r2SCAN meta-GGA gives tetragonal SrFeAuP (P4/nmm, no. 129) a mean Sr Bader volume of 18.8 Å³, a mean Fe Bader volume of 12.1 Å³, a mean Au Bader volume of 26.4 Å³ and a mean P Bader volume of 24.8 Å³.
r2SCAN meta-GGA predicts that EuAcPd4 (F-43m) has a mean Eu Bader volume of 18.9 Å³, a mean Ac Bader volume of 23.4 Å³ and a mean Pd Bader volume of 20.0 Å³.